Relaxed structures from a DFT study of Sc on Si's site at the C core of the basal 90° Shockley partial in SiC (P63mc)

They can include metastable forms and reference structures, such as a clean host or a free molecule. Learned potentials proposed many of the starting structures, and made any amorphous part.

The defect in the dipole's cell (C448ScSi447, charge -1), relaxed in r2SCAN:
896
Lattice="19.5304 -20.1947 -1.4829 17.7455 20.1947 1.5496 0 0 12.3107" pbc="T T T"
C 7.005 -2.984 -0.084
Si 5.327 -2.255 -0.104
C 19.091 -17.971 -0.041
Si 20.888 -17.348 -0.044
C 20.977 -15.452 -0.017
C 15.686 -15.425 -0.018
Si 17.461 -14.802 -0.013
Si 22.773 -14.829 -0.011
C 17.497 -12.908 0.01
C 22.811 -12.921 0.018
Si 15.736 -12.275 0.012
Si 21.041 -12.287 0.017
Si 26.386 -12.307 0.038
C 10.429 -10.415 0.025
C 15.735 -10.396 0.033
C 21.05 -10.391 0.038
C 26.394 -10.387 0.049
Si 13.962 -9.777 0.034
Si 19.271 -9.76 0.04
Si 24.617 -9.745 0.047
C 8.648 -7.952 0.007
Si 10.419 -7.354 0.041
C 31.811 -5.315 0.025
Si 6.932 -4.853 -0.032
Si 28.179 -4.575 0.035
C 33.732 -2.811 -0.011
C 28.169 -2.601 0
Si 31.965 -2.15 -0.026
C 13.941 -7.9 0.054
C 19.25 -7.864 0.061
C 24.613 -7.827 0.064
C 29.973 -7.821 0.05
Si 15.696 -7.257 0.062
Si 21.022 -7.231 0.066
Si 26.399 -7.177 0.065
C 10.411 -5.507 0.067
C 15.645 -5.375 0.088
C 20.969 -5.339 0.089
C 26.383 -5.254 0.08
Si 12.137 -4.816 0.089
Si 17.393 -4.727 0.093
Si 22.738 -4.693 0.096
C 12.081 -2.934 0.139
C 17.281 -2.836 0.118
C 22.623 -2.799 0.127
Si 15.484 -2.217 0.129
Si 20.796 -2.187 0.122
Si 26.226 -2.076 0.133
C 20.583 -0.304 0.142
Si 18.777 0.323 0.133
Si 10.314 -2.408 0.163
C 15.267 -0.334 0.156
Si 13.439 0.286 0.203
Si 24.051 0.369 0.198
C 25.844 -0.22 0.302
C 9.888 -0.587 0.459
C 8.293 -0.566 1.104
C 29.619 -0.194 1.301
C 4.424 -2.887 1.441
Si 7.883 -2.39 1.444
Si 2.704 -2.218 1.445
C 2.909 -0.324 1.403
Si 4.733 0.289 1.358
Si 31.408 0.386 1.422
C 4.874 2.182 1.397
Si 6.714 2.752 1.42
Si 18.238 -17.334 1.501
C 23.648 -15.473 1.524
C 18.324 -15.442 1.522
Si 14.832 -14.776 1.525
Si 20.107 -14.814 1.526
C 14.856 -12.894 1.548
Si 7.766 -7.348 1.539
C 7.778 -5.495 1.523
C 30.997 -2.758 1.527
Si 34.665 -2.186 1.521
Si 29.207 -2.051 1.499
C 34.872 -0.292 1.484
Si 36.675 0.332 1.494
C 10.62 2.035 1.522
C 31.583 2.275 1.495
Si 33.357 2.882 1.508
Si 28.167 3.021 1.525
C 6.81 4.676 1.484
C 28.18 4.869 1.54
Si 29.949 5.452 1.537
C 8.625 7.247 1.538
C 12.21 9.787 1.547
Si 10.43 10.44 1.542
C 15.799 12.31 1.529
C 21.099 12.282 1.533
Si 17.583 12.931 1.526
Si 22.871 12.886 1.535
Si 12.241 12.975 1.527
C 17.641 14.823 1.503
C 22.906 14.759 1.51
Si 14.097 15.485 1.5
Si 19.431 15.45 1.498
C 19.546 17.346 1.464
Si 17.804 17.994 1.465
C 20.148 -12.913 1.551
C 25.487 -12.941 1.572
Si 13.092 -12.271 1.55
Si 18.382 -12.283 1.553
Si 23.713 -12.296 1.563
C 13.088 -10.405 1.568
C 18.387 -10.394 1.574
C 23.722 -10.388 1.581
Si 11.313 -9.805 1.567
Si 16.613 -9.764 1.576
Si 21.941 -9.755 1.582
Si 27.291 -9.746 1.592
C 11.302 -7.944 1.579
C 16.588 -7.875 1.597
C 21.927 -7.85 1.602
C 27.295 -7.815 1.6
Si 13.053 -7.295 1.595
Si 18.352 -7.243 1.604
Si 23.706 -7.209 1.606
Si 29.079 -7.17 1.588
C 13.019 -5.423 1.624
C 18.296 -5.356 1.627
C 23.665 -5.309 1.628
C 29.092 -5.233 1.575
Si 9.54 -4.912 1.608
Si 14.753 -4.751 1.633
Si 20.055 -4.714 1.633
Si 30.923 -4.66 1.561
Si 25.445 -4.645 1.631
C 21.257 2.229 1.649
C 26.432 2.39 1.639
Si 12.323 2.763 1.639
Si 17.711 2.837 1.644
Si 22.992 2.877 1.647
C 12.249 4.677 1.605
C 17.624 4.727 1.613
C 22.926 4.761 1.612
Si 8.629 5.309 1.564
Si 14.024 5.331 1.604
Si 19.385 5.365 1.609
Si 24.667 5.432 1.597
C 13.999 7.243 1.578
C 19.344 7.258 1.584
C 24.646 7.301 1.578
C 29.954 7.32 1.558
Si 12.209 7.871 1.57
Si 17.561 7.879 1.579
Si 22.871 7.895 1.58
Si 28.181 7.923 1.563
C 17.552 9.771 1.557
C 22.858 9.766 1.563
Si 15.776 10.407 1.55
Si 21.089 10.396 1.556
Si 26.398 10.381 1.567
C 9.553 -3.084 1.677
C 14.656 -2.862 1.666
C 19.938 -2.821 1.658
C 25.352 -2.745 1.669
Si 12.872 -2.259 1.687
Si 18.129 -2.201 1.659
Si 23.488 -2.157 1.67
C 17.93 -0.317 1.673
C 23.224 -0.279 1.723
Si 16.115 0.31 1.687
Si 21.423 0.338 1.685
C 15.955 2.202 1.654
C 12.597 -0.385 1.767
Si 10.735 0.201 1.868
Si 26.625 0.544 1.884
Si 7.418 0.196 2.747
Si 28.832 0.548 2.805
C 5.57 -0.395 2.871
C 7.429 2.03 2.929
C 19.092 -17.971 3.039
Si 20.89 -17.348 3.038
Si 6.931 -4.85 3.046
C 7 -2.98 2.995
Si 5.312 -2.268 2.972
C 32.233 -0.263 2.974
Si 2.06 0.318 2.954
Si 34.031 0.348 3.018
C 2.219 2.209 2.975
C 34.199 2.239 3.044
C 29.008 2.395 3.041
Si 4.033 2.821 2.966
Si 30.766 2.944 3.042
Si 5.929 5.329 3.024
C 14.974 14.841 3.043
C 20.284 14.803 3.043
Si 22.065 15.417 3.038
Si 16.776 15.464 3.038
C 16.889 17.362 3.01
C 20.977 -15.452 3.062
C 15.686 -15.424 3.06
Si 17.46 -14.802 3.065
Si 22.774 -14.83 3.067
C 17.497 -12.908 3.088
C 22.812 -12.922 3.096
Si 15.736 -12.275 3.09
Si 21.041 -12.288 3.095
Si 26.386 -12.308 3.122
C 10.429 -10.415 3.102
C 15.735 -10.396 3.11
C 21.05 -10.391 3.116
C 26.395 -10.388 3.127
Si 13.962 -9.777 3.111
Si 19.272 -9.76 3.118
Si 24.618 -9.746 3.124
C 8.648 -7.951 3.084
C 13.941 -7.9 3.131
C 19.25 -7.864 3.139
C 24.614 -7.828 3.142
C 29.973 -7.821 3.128
Si 10.42 -7.354 3.118
Si 15.696 -7.258 3.14
Si 21.022 -7.231 3.144
Si 26.399 -7.177 3.143
C 10.412 -5.507 3.143
C 31.811 -5.315 3.103
Si 28.179 -4.575 3.113
C 33.732 -2.812 3.067
C 28.168 -2.601 3.078
Si 31.965 -2.15 3.052
C 9.531 4.795 3.103
C 25.548 4.832 3.136
C 30.812 4.817 3.07
Si 11.316 5.314 3.13
Si 16.715 5.353 3.147
Si 22.035 5.382 3.146
Si 27.302 5.467 3.09
C 11.33 7.246 3.11
C 16.677 7.253 3.121
C 22 7.268 3.123
C 27.296 7.327 3.1
Si 9.531 7.859 3.091
Si 14.887 7.872 3.115
Si 20.222 7.883 3.12
Si 25.521 7.913 3.113
C 9.537 9.793 3.081
C 14.884 9.774 3.093
C 20.209 9.767 3.099
C 25.512 9.773 3.107
Si 13.105 10.418 3.086
Si 18.438 10.403 3.092
Si 23.738 10.386 3.099
C 13.127 12.332 3.068
C 18.456 12.298 3.069
C 23.739 12.258 3.079
Si 14.919 12.944 3.064
Si 20.232 12.916 3.067
C 15.646 -5.377 3.166
C 20.969 -5.339 3.167
C 26.383 -5.255 3.158
Si 12.137 -4.813 3.166
Si 17.393 -4.728 3.171
Si 22.738 -4.693 3.174
C 12.083 -2.93 3.216
C 17.283 -2.836 3.196
C 22.623 -2.799 3.205
Si 10.32 -2.383 3.241
Si 15.486 -2.219 3.207
Si 20.796 -2.187 3.2
Si 26.226 -2.075 3.21
C 15.269 -0.336 3.235
C 20.583 -0.304 3.22
Si 18.777 0.323 3.211
C 13.269 2.165 3.208
C 18.617 2.215 3.187
C 23.871 2.26 3.192
Sc 9.503 2.605 3.233
Si 15.031 2.815 3.189
Si 20.364 2.851 3.183
Si 25.572 2.971 3.176
C 14.946 4.71 3.151
C 20.283 4.738 3.153
Si 13.439 0.276 3.283
Si 24.05 0.369 3.275
C 25.844 -0.22 3.38
C 9.898 -0.539 3.554
C 8.3 -0.547 4.17
C 29.619 -0.194 4.379
Si 4.738 0.286 4.439
C 4.425 -2.885 4.527
Si 7.886 -2.382 4.518
Si 2.704 -2.217 4.527
C 2.912 -0.323 4.487
Si 31.408 0.386 4.5
C 4.885 2.179 4.515
Si 6.724 2.749 4.49
C 19.546 17.345 4.544
Si 17.804 17.994 4.544
C 17.994 19.889 4.516
Si 18.238 -17.333 4.58
C 23.649 -15.472 4.604
C 18.324 -15.441 4.6
Si 14.832 -14.776 4.603
Si 20.107 -14.813 4.604
C 14.856 -12.893 4.625
C 20.148 -12.913 4.629
Si 13.091 -12.271 4.628
Si 18.382 -12.283 4.631
Si 23.711 -12.297 4.641
C 13.088 -10.405 4.646
Si 11.313 -9.805 4.644
Si 7.767 -7.348 4.617
C 7.779 -5.494 4.599
Si 30.923 -4.66 4.639
C 30.996 -2.758 4.605
Si 34.665 -2.186 4.599
Si 29.207 -2.051 4.576
C 34.872 -0.292 4.563
Si 36.676 0.332 4.574
C 31.583 2.275 4.573
Si 33.356 2.882 4.586
Si 28.167 3.021 4.602
C 6.814 4.672 4.561
C 28.18 4.869 4.618
Si 8.631 5.309 4.623
Si 29.949 5.452 4.615
C 8.626 7.246 4.645
C 29.954 7.321 4.636
Si 12.209 7.871 4.646
Si 28.181 7.923 4.64
C 12.21 9.786 4.63
C 17.552 9.771 4.635
C 22.858 9.766 4.641
Si 10.43 10.439 4.619
Si 15.776 10.407 4.628
Si 21.089 10.396 4.634
Si 26.398 10.382 4.644
C 15.799 12.31 4.607
C 21.099 12.282 4.611
Si 17.583 12.93 4.604
Si 22.871 12.887 4.613
Si 12.241 12.975 4.605
C 17.641 14.823 4.581
C 22.905 14.761 4.588
Si 19.431 15.449 4.576
Si 14.097 15.485 4.578
C 25.484 -12.945 4.651
C 18.387 -10.394 4.652
C 23.723 -10.389 4.659
Si 16.613 -9.764 4.654
Si 21.942 -9.755 4.659
Si 27.292 -9.746 4.669
C 11.302 -7.944 4.656
C 16.588 -7.875 4.676
C 21.927 -7.851 4.679
C 27.295 -7.816 4.678
Si 13.053 -7.295 4.672
Si 18.352 -7.243 4.681
Si 23.706 -7.21 4.684
Si 29.08 -7.17 4.666
C 13.019 -5.423 4.7
C 18.296 -5.356 4.705
C 23.665 -5.31 4.706
C 29.092 -5.234 4.653
Si 9.541 -4.909 4.681
Si 14.755 -4.754 4.71
Si 20.055 -4.714 4.711
Si 25.445 -4.645 4.708
C 9.556 -3.078 4.747
C 14.661 -2.866 4.744
C 19.938 -2.822 4.736
C 25.352 -2.745 4.747
Si 18.129 -2.202 4.737
Si 23.488 -2.157 4.748
C 15.957 2.202 4.734
C 21.257 2.229 4.727
C 26.432 2.39 4.716
Si 17.712 2.837 4.722
Si 22.992 2.877 4.725
C 12.248 4.669 4.683
C 17.624 4.727 4.691
C 22.926 4.761 4.689
Si 14.024 5.329 4.683
Si 19.385 5.365 4.687
Si 24.667 5.432 4.674
C 13.999 7.241 4.658
C 19.344 7.258 4.662
C 24.646 7.301 4.656
Si 17.562 7.879 4.657
Si 22.871 7.895 4.658
Si 12.878 -2.266 4.766
C 17.931 -0.317 4.752
C 23.223 -0.279 4.8
Si 16.117 0.309 4.766
Si 21.423 0.338 4.763
Si 12.353 2.752 4.767
C 12.61 -0.4 4.851
C 10.686 2.003 4.942
Si 10.755 0.171 5.019
Si 26.625 0.544 4.961
Si 7.496 0.207 5.816
C 5.613 -0.362 5.947
Si 28.832 0.549 5.882
Si 5.329 -2.254 6.048
Si 2.062 0.32 6.034
C 7.695 2.103 6.018
C 19.091 -17.97 6.117
Si 20.889 -17.346 6.117
C 20.977 -15.451 6.14
C 15.686 -15.424 6.137
Si 17.46 -14.801 6.142
Si 22.774 -14.827 6.145
Si 6.933 -4.851 6.123
C 7.007 -2.981 6.071
C 33.732 -2.811 6.145
Si 31.965 -2.15 6.13
C 32.233 -0.263 6.052
Si 34.031 0.349 6.096
C 2.219 2.212 6.06
C 34.199 2.239 6.122
C 29.008 2.395 6.119
Si 4.032 2.823 6.053
Si 30.765 2.944 6.12
C 30.811 4.817 6.148
Si 5.93 5.327 6.1
C 13.127 12.332 6.147
C 18.457 12.298 6.147
Si 14.919 12.944 6.142
Si 20.233 12.917 6.145
C 14.974 14.841 6.121
C 20.285 14.804 6.121
Si 22.065 15.418 6.12
Si 16.776 15.464 6.116
C 16.89 17.362 6.089
C 17.497 -12.907 6.165
C 22.81 -12.921 6.174
Si 15.735 -12.275 6.168
Si 21.04 -12.287 6.172
Si 26.389 -12.318 6.196
C 10.429 -10.415 6.18
C 15.735 -10.396 6.188
C 21.05 -10.391 6.194
C 26.399 -10.396 6.204
Si 13.962 -9.777 6.189
Si 19.271 -9.76 6.195
Si 24.62 -9.749 6.202
C 8.648 -7.952 6.162
C 13.941 -7.9 6.209
C 19.25 -7.864 6.217
C 24.615 -7.83 6.219
C 29.973 -7.821 6.206
Si 10.419 -7.354 6.194
Si 15.696 -7.258 6.218
Si 21.022 -7.231 6.222
Si 26.399 -7.178 6.221
C 10.41 -5.507 6.219
C 15.646 -5.377 6.245
C 20.969 -5.339 6.245
C 26.383 -5.255 6.236
C 31.811 -5.315 6.181
Si 12.138 -4.818 6.245
Si 17.393 -4.728 6.249
Si 28.179 -4.575 6.19
C 28.168 -2.601 6.155
C 9.536 4.622 6.19
C 14.95 4.712 6.23
C 20.283 4.738 6.231
C 25.549 4.832 6.214
Si 11.327 5.292 6.205
Si 16.718 5.355 6.225
Si 22.035 5.382 6.224
Si 27.302 5.467 6.168
C 11.312 7.223 6.186
C 16.678 7.254 6.2
C 22 7.268 6.2
C 27.297 7.327 6.177
Si 9.53 7.871 6.172
Si 14.887 7.871 6.193
Si 20.223 7.883 6.197
Si 25.522 7.914 6.19
C 9.539 9.796 6.161
C 14.884 9.773 6.171
C 20.209 9.767 6.176
C 25.512 9.773 6.184
Si 13.106 10.418 6.165
Si 18.438 10.403 6.17
Si 23.739 10.387 6.177
C 23.739 12.259 6.157
Si 22.738 -4.693 6.251
C 12.084 -2.937 6.295
C 17.283 -2.837 6.275
C 22.623 -2.799 6.282
Si 10.318 -2.411 6.324
Si 15.487 -2.22 6.286
Si 20.796 -2.187 6.278
Si 26.226 -2.075 6.288
C 15.273 -0.337 6.316
C 20.584 -0.304 6.298
Si 18.777 0.323 6.289
C 13.311 2.171 6.31
C 18.618 2.215 6.266
C 23.872 2.26 6.27
Si 9.593 2.675 6.251
Si 15.054 2.819 6.279
Si 20.365 2.851 6.261
Si 25.573 2.971 6.253
Si 13.449 0.279 6.363
Si 24.051 0.369 6.353
C 25.844 -0.22 6.457
C 9.898 -0.591 6.631
C 8.307 -0.564 7.255
C 29.618 -0.194 7.456
Si 4.757 0.292 7.513
C 4.432 -2.877 7.601
Si 7.886 -2.393 7.599
Si 2.709 -2.214 7.603
C 2.925 -0.319 7.562
C 34.873 -0.292 7.64
Si 31.408 0.386 7.577
C 4.934 2.183 7.575
Si 6.785 2.767 7.576
C 6.821 4.676 7.64
C 19.547 17.346 7.623
Si 17.805 17.994 7.623
C 17.996 19.89 7.596
Si 18.234 -17.332 7.656
C 23.653 -15.471 7.679
C 18.322 -15.441 7.677
Si 14.832 -14.776 7.68
Si 20.106 -14.811 7.681
C 14.856 -12.894 7.703
C 20.147 -12.912 7.706
C 25.486 -12.945 7.727
Si 13.091 -12.271 7.706
Si 18.381 -12.282 7.708
Si 23.712 -12.296 7.718
C 13.088 -10.405 7.724
C 18.386 -10.394 7.73
C 23.724 -10.389 7.736
Si 11.313 -9.805 7.722
Si 16.612 -9.764 7.732
Si 21.942 -9.755 7.737
Si 27.292 -9.748 7.747
C 11.302 -7.945 7.734
Si 7.766 -7.35 7.694
Si 29.08 -7.17 7.743
C 7.776 -5.498 7.678
C 29.091 -5.234 7.731
Si 30.923 -4.659 7.717
C 30.996 -2.758 7.682
Si 34.665 -2.186 7.677
Si 29.207 -2.051 7.654
Si 36.676 0.333 7.652
C 31.582 2.275 7.65
Si 33.355 2.882 7.663
Si 28.167 3.021 7.68
C 28.18 4.869 7.695
Si 8.633 5.282 7.708
Si 29.949 5.452 7.692
C 8.637 7.22 7.708
C 13.995 7.239 7.735
C 19.345 7.259 7.74
C 24.646 7.301 7.733
C 29.954 7.321 7.713
Si 12.204 7.862 7.723
Si 17.562 7.88 7.735
Si 22.872 7.895 7.735
Si 28.181 7.923 7.718
C 12.208 9.78 7.706
C 17.553 9.771 7.713
C 22.858 9.766 7.718
Si 10.431 10.44 7.698
Si 15.777 10.407 7.706
Si 21.089 10.397 7.712
Si 26.398 10.381 7.722
C 15.8 12.31 7.684
C 21.099 12.282 7.689
Si 17.583 12.931 7.682
Si 22.871 12.886 7.691
Si 12.242 12.976 7.683
C 17.641 14.823 7.659
C 22.906 14.761 7.667
Si 14.097 15.485 7.656
Si 19.432 15.45 7.655
C 16.588 -7.875 7.754
C 21.927 -7.851 7.757
C 27.296 -7.817 7.755
Si 13.053 -7.296 7.75
Si 18.352 -7.243 7.759
Si 23.707 -7.21 7.762
C 13.019 -5.425 7.779
C 18.296 -5.356 7.783
C 23.665 -5.31 7.783
Si 9.539 -4.92 7.762
Si 14.752 -4.751 7.788
Si 20.055 -4.714 7.789
Si 25.445 -4.645 7.786
C 9.551 -3.095 7.831
C 14.654 -2.86 7.822
C 19.938 -2.822 7.814
C 25.352 -2.745 7.824
Si 12.868 -2.258 7.842
Si 18.13 -2.201 7.815
Si 23.489 -2.157 7.826
C 17.932 -0.317 7.831
Si 16.119 0.31 7.846
Si 21.424 0.338 7.84
C 15.967 2.202 7.82
C 21.258 2.229 7.804
C 26.432 2.39 7.794
Si 12.321 2.763 7.812
Si 17.719 2.838 7.804
Si 22.993 2.877 7.802
C 12.244 4.67 7.761
C 17.626 4.727 7.77
C 22.927 4.761 7.767
Si 14.026 5.328 7.76
Si 19.386 5.366 7.765
Si 24.667 5.432 7.752
C 12.585 -0.377 7.926
C 23.224 -0.279 7.878
C 10.519 2.083 7.85
Si 26.625 0.544 8.039
Si 10.706 0.184 8.062
Si 7.493 0.207 8.901
C 5.615 -0.361 9.027
Si 28.831 0.549 8.96
Si 5.33 -2.253 9.128
C 32.232 -0.263 9.129
Si 2.068 0.321 9.108
C 7.682 2.105 9.115
C 2.232 2.213 9.129
Si 4.053 2.825 9.122
C 19.089 -17.97 9.189
Si 20.887 -17.345 9.186
C 20.976 -15.45 9.214
C 15.686 -15.424 9.215
Si 17.46 -14.801 9.22
Si 22.772 -14.827 9.221
C 17.497 -12.908 9.243
C 22.81 -12.92 9.249
Si 15.735 -12.275 9.246
Si 21.04 -12.287 9.249
C 8.648 -7.953 9.239
Si 6.932 -4.853 9.202
C 7.006 -2.982 9.151
C 33.731 -2.811 9.222
C 28.168 -2.601 9.233
Si 31.964 -2.15 9.207
Si 34.03 0.349 9.173
C 34.196 2.239 9.199
C 29.008 2.395 9.197
Si 30.765 2.944 9.198
C 30.811 4.817 9.226
Si 5.932 5.329 9.182
Si 27.302 5.467 9.246
Si 9.531 7.862 9.248
C 9.538 9.79 9.236
C 14.884 9.773 9.248
Si 13.105 10.416 9.241
Si 18.439 10.403 9.248
C 13.127 12.33 9.224
C 18.458 12.299 9.224
C 23.739 12.257 9.235
Si 14.919 12.944 9.219
Si 20.234 12.918 9.223
C 14.974 14.841 9.198
C 20.287 14.806 9.199
Si 22.068 15.422 9.196
Si 16.776 15.465 9.194
C 16.889 17.362 9.167
Si 26.388 -12.316 9.275
C 10.429 -10.415 9.258
C 15.735 -10.396 9.266
C 21.05 -10.39 9.271
C 26.398 -10.395 9.282
Si 13.962 -9.777 9.267
Si 19.271 -9.76 9.273
Si 24.619 -9.749 9.28
C 13.941 -7.9 9.287
C 19.25 -7.863 9.294
C 24.615 -7.83 9.297
C 29.973 -7.821 9.282
Si 10.42 -7.356 9.273
Si 15.696 -7.257 9.296
Si 21.022 -7.231 9.299
Si 26.399 -7.177 9.298
C 10.412 -5.51 9.299
C 15.645 -5.375 9.322
C 20.969 -5.339 9.322
C 26.383 -5.255 9.313
C 31.811 -5.315 9.258
Si 12.137 -4.816 9.322
Si 17.392 -4.727 9.327
Si 22.738 -4.693 9.329
Si 28.179 -4.575 9.268
C 18.624 2.215 9.344
C 23.872 2.26 9.348
Si 9.549 2.693 9.311
Si 15.032 2.817 9.346
Si 20.369 2.852 9.339
Si 25.573 2.971 9.331
C 9.528 4.628 9.273
C 14.944 4.71 9.307
C 20.284 4.738 9.308
C 25.549 4.832 9.292
Si 11.324 5.292 9.289
Si 16.716 5.353 9.302
Si 22.036 5.382 9.302
C 11.313 7.22 9.265
C 16.676 7.252 9.277
C 22 7.268 9.278
C 27.297 7.327 9.255
Si 14.886 7.871 9.27
Si 20.223 7.884 9.275
Si 25.522 7.913 9.268
C 20.209 9.767 9.254
C 25.512 9.773 9.262
Si 23.738 10.386 9.254
C 12.083 -2.933 9.371
C 17.28 -2.835 9.352
C 22.623 -2.799 9.36
Si 10.316 -2.407 9.396
Si 15.482 -2.217 9.363
Si 20.796 -2.187 9.355
Si 26.226 -2.076 9.366
C 15.263 -0.333 9.392
C 20.585 -0.304 9.375
Si 13.431 0.281 9.439
Si 18.78 0.323 9.367
Si 24.051 0.369 9.431
C 13.26 2.171 9.365
C 25.844 -0.22 9.535
C 9.897 -0.577 9.697
C 8.305 -0.561 10.334
C 29.618 -0.194 10.534
C 2.922 -0.32 10.639
Si 4.754 0.293 10.594
Si 18.238 -17.333 10.733
C 4.431 -2.878 10.678
Si 7.886 -2.391 10.677
Si 2.708 -2.214 10.68
Si 29.207 -2.051 10.732
C 34.872 -0.292 10.716
Si 36.675 0.333 10.726
Si 31.408 0.386 10.655
C 4.926 2.183 10.653
C 31.582 2.275 10.729
Si 6.775 2.765 10.666
Si 33.355 2.882 10.741
C 6.817 4.677 10.721
C 17.642 14.824 10.736
C 22.906 14.761 10.744
Si 14.097 15.485 10.733
Si 19.433 15.451 10.732
C 19.549 17.348 10.699
Si 17.807 17.995 10.699
C 17.999 19.891 10.671
C 23.646 -15.47 10.753
C 18.323 -15.441 10.755
Si 14.832 -14.776 10.758
Si 20.107 -14.813 10.758
C 14.856 -12.894 10.781
C 20.148 -12.913 10.784
C 25.482 -12.943 10.803
Si 13.092 -12.271 10.783
Si 18.382 -12.283 10.786
Si 23.71 -12.296 10.795
C 13.088 -10.405 10.801
C 18.387 -10.394 10.807
C 23.723 -10.388 10.814
Si 11.313 -9.805 10.8
Si 16.613 -9.764 10.809
Si 21.941 -9.755 10.815
Si 27.291 -9.745 10.825
C 11.302 -7.945 10.813
C 16.588 -7.875 10.831
C 21.927 -7.85 10.835
C 27.295 -7.815 10.833
Si 7.766 -7.35 10.772
Si 13.053 -7.296 10.828
Si 18.351 -7.242 10.837
Si 23.706 -7.209 10.839
Si 29.079 -7.17 10.821
C 7.777 -5.497 10.755
C 29.091 -5.234 10.808
Si 9.54 -4.918 10.838
Si 30.923 -4.659 10.794
C 30.996 -2.758 10.76
Si 34.665 -2.186 10.754
Si 28.167 3.021 10.757
C 12.242 4.673 10.84
C 17.625 4.727 10.846
C 22.927 4.761 10.845
C 28.18 4.869 10.773
Si 8.629 5.286 10.796
Si 14.025 5.329 10.839
Si 19.386 5.366 10.842
Si 24.667 5.432 10.83
Si 29.949 5.452 10.77
C 8.635 7.223 10.784
C 13.995 7.24 10.812
C 19.344 7.258 10.817
C 24.646 7.301 10.811
C 29.955 7.321 10.791
Si 12.204 7.863 10.804
Si 17.562 7.879 10.812
Si 22.871 7.894 10.813
Si 28.181 7.923 10.796
C 12.208 9.78 10.782
C 17.553 9.771 10.79
C 22.858 9.765 10.796
Si 10.43 10.441 10.774
Si 15.777 10.407 10.783
Si 21.089 10.396 10.789
Si 26.398 10.381 10.8
C 15.8 12.31 10.762
C 21.099 12.282 10.767
Si 17.584 12.931 10.759
Si 22.871 12.887 10.768
Si 12.242 12.976 10.759
C 13.019 -5.424 10.856
C 18.296 -5.355 10.861
C 23.665 -5.31 10.861
Si 14.751 -4.75 10.866
Si 20.054 -4.714 10.866
Si 25.445 -4.645 10.864
C 9.553 -3.092 10.905
C 14.652 -2.858 10.9
C 19.937 -2.821 10.891
C 25.352 -2.745 10.902
Si 12.865 -2.255 10.922
Si 18.129 -2.201 10.892
Si 23.489 -2.157 10.903
C 17.93 -0.317 10.906
Si 16.116 0.31 10.92
Si 21.425 0.338 10.918
C 10.508 2.09 10.877
C 15.961 2.202 10.884
C 21.259 2.229 10.883
C 26.432 2.39 10.872
Si 12.312 2.767 10.89
Si 17.715 2.838 10.875
Si 22.993 2.877 10.881
C 12.579 -0.374 11.006
C 23.224 -0.279 10.956
Si 10.698 0.193 11.138
Si 26.625 0.544 11.117
Si 7.487 0.209 11.984
Si 28.832 0.549 12.038
C 5.608 -0.363 12.106
C 32.233 -0.263 12.207
Si 2.059 0.32 12.183
C 7.674 2.104 12.196
C 2.213 2.212 12.199
Si 4.024 2.825 12.19
C 16.889 17.362 12.243
Si 34.031 0.349 12.251
C 34.198 2.239 12.277
C 29.008 2.395 12.274
Si 30.766 2.944 12.275
C 30.811 4.817 12.303
Si 5.927 5.331 12.263
Si 27.302 5.467 12.323
C 11.311 7.226 12.345
C 27.297 7.327 12.333
Si 9.528 7.873 12.324
Si 14.887 7.872 12.348
Si 25.522 7.913 12.346
C 9.538 9.798 12.311
C 14.884 9.774 12.325
C 20.209 9.767 12.332
C 25.512 9.773 12.34
Si 13.105 10.419 12.318
Si 18.439 10.403 12.325
Si 23.738 10.386 12.332
C 13.127 12.332 12.3
C 18.457 12.299 12.302
C 23.739 12.257 12.312
Si 14.919 12.944 12.297
Si 20.233 12.917 12.301
C 14.974 14.841 12.276
C 20.287 14.805 12.276
Si 22.068 15.421 12.273
Si 16.776 15.465 12.271
C 13.288 2.177 12.426
C 18.617 2.215 12.42
C 23.872 2.26 12.426
Si 9.561 2.689 12.383
Si 15.041 2.82 12.415
Si 20.365 2.851 12.416
Si 25.573 2.971 12.409
C 9.529 4.632 12.352
C 14.948 4.713 12.383
C 20.283 4.738 12.386
C 25.549 4.832 12.37
Si 11.322 5.296 12.372
Si 16.716 5.354 12.379
Si 22.035 5.382 12.38
C 16.677 7.254 12.354
C 22 7.267 12.356
Si 20.222 7.883 12.353
C 17.994 19.89 13.747
